{"formula": "Ca5MnSe6", "sg": "#12", "xc": "r2SCAN+rVV10", "maximum atom-resolved spin moment [μB]": 4.635}
{"formula": "KAuS3", "sg": "#15", "case": "(001) face, 3.4 Å thick film", "xc": "HSE06", "surface energy per unit area [J/m²]": 0.08}
{"formula": "Sr8N4O", "sg": "#216", "case": "(001) face, 16.2 Å thick film", "xc": "LDA", "remark": "doubtful: it includes the strain energy of another functional's geometry", "surface energy per unit area [J/m²]": 0.52}
{"formula": "Pt2S2SeTe", "sg": "#156", "case": "neutral H_i, 36 atoms per supercell", "xc": "r2SCAN+D3(BJ)", "average DOS within approximately ±0.4 eV of the Fermi level [states/eV per atom]": 0.223}
{"formula": "Ti3CrC4", "sg": "R-3m", "case": "neutral C vacancy (next to 6 Ti), 32-atom cell, from the pure elements", "xc": "PET-OMat-S (machine-learned potential)", "defect formation enthalpy ΔH_f [eV]": 0.65}
{"formula": "Ag4SnSe5", "case": "(001) film, about 8 Å thick, with Zr for the outermost Sn", "xc": "SOGGA", "remark": "doubtful", "average DOS within approximately ±0.2 eV of the Fermi level [states/eV per atom]": 0.540}
{"formula": "Ba4Sr3Ca2", "sg": "#12", "case": "(010) face, 6.7 Å thick film", "xc": "r2SCAN+SOC", "work function [eV]": 2.44}
{"formula": "BaPtAuBiSb", "sg": "#11", "case": "(010) face, 9.6 Å thick film", "xc": "LDA", "remark": "doubtful: it includes the strain energy of another functional's geometry", "surface energy per unit area [J/m²]": 0.83}
{"formula": "MoAl", "case": "slab cut parallel to the (100) plane, approximately 8 Å thick, with Pt on the outermost Al sites", "xc": "PBEsol", "work function [eV]": 4.18}
{"formula": "FeCoPd2", "sg": "#139", "case": "(100) face, 7.5 Å thick film", "xc": "TASK", "average DOS within approximately ±0.2 eV of the Fermi level [states/eV per atom]": 0.643, "spin polarization ratio near the Fermi energy [%]": -69.33, "maximum atom-resolved spin moment [μB]": 3.489}
{"formula": "LiYbCu2P2", "sg": "#164", "case": "neutral V_Yb, vs. pure elements, 24 atoms/cell", "xc": "r2SCAN", "remark": "doubtful", "defect formation enthalpy ΔH_f [eV]": 4.67}
{"formula": "ordered Sn0.8Ge0.2Se2", "sg": "#12", "case": "2D form, 1 layer thick", "xc": "HSE06+D3", "CBM depth below vacuum [eV]": 5.20}